First-principles data

A surface N atom (bonded to 2 H and Si, and to Si of the adsorbate; level with the adsorbate-free surface's top heavy atom) beside intact adsorbed SiF4 on NH2- and NH-covered beta-phase Si3N4(0001) (6.0 and 6.0 per nm², respectively) (areal coverage of 0.67 per square nanometer) was studied in r2SCAN+rVV10, where its interatomic distance between bonded N and H atoms equals 1.02 angstrom, its interatomic distance between bonded N and Si atoms equals 1.83 angstrom and its N(surface)-Si(adsorbate) bond distance equals 1.87 angstrom.